With HSE06, we obtain for a Sb_Ga center in gallium phosphide a d_min(Sb–P), q = +2 of 2.48 Å, a magnitude of the Sb displacement from its lattice site for defect charge +2 of 0.03 Å, a d_min(Sb–P), q = +1 of 2.52 Å, a magnitude of the Sb displacement from its lattice site for defect charge +1 of 0.12 Å, a d_min(Sb–P), q = 0 of 2.54 Å and a magnitude of the Sb displacement from its lattice site for defect charge 0 of 0.60 Å. With r²SCAN, we obtain for Sb on B's site in zinc-blende BP (space group F-43m) a d_min(Sb–P), q = +2 of 2.32 Å, a magnitude of the Sb displacement from its lattice site for defect charge +2 of 0.05 Å, a d_min(Sb–P), q = +1 of 2.34 Å, a magnitude of the Sb displacement from its lattice site for defect charge +1 of 0.02 Å, a d_min(Sb–P), q = 0 of 2.37 Å and a magnitude of the Sb displacement from its lattice site for defect charge 0 of 0.27 Å.